DFT results

PET-OMat-S (machine-learned potential) gives Sb substituting for Te (site 3 of 3) in Ti4S2Se3Te3 [P3m1] (1 in 9) (remark: doubtful: it includes the strain energy of another functional's geometry) an energy of substitution of 1.05 eV.
DFT-PBE predicts that the (100) surface of LaIrGe3 [I4mm] (6.7 Å film) has an E_surf of 0.96 J m-2.